trirutile MgBi₂O₆, uniaxial [110] strain of +3%, laterally clamped / HSE / calculated Eg^dir: 0.899 eV [experimental value: unstrained MgBi2O6 (trirutile, P42/mnm): band gap = 1.61 eV]